| formula | system | method | remark | bond-averaged F-Hf ICOHP for added F atoms with Hf coordination number 1 [eV] | mean ICOBI per F–Hf bond, added F with 1 Hf neighbors |
|---|---|---|---|---|---|
| fluorinated monoclinic HfO2(001), with 7.6 bridging F per nm², after replacing 1.9 O per nm² by 2 F each | 1.05 nm² cell | r²SCAN+rVV10 | a rebuilt layer, which a real surface needn't reach; from a provisional projection; the starting surface has a lower form | -7.35 | 0.87 |